N_Si + H near the SiO$_2$/Si(001) interface (model 2) (0.8 Å into the a-SiO$_2$ from interface 1) was studied in HSE06 (remark: one site in one model; shallow levels aren't counted; includes a wider rearrangement of the stack; its depth differs with its charge), where its q for all E$_F$ within the Si band gap equals 0.00 e.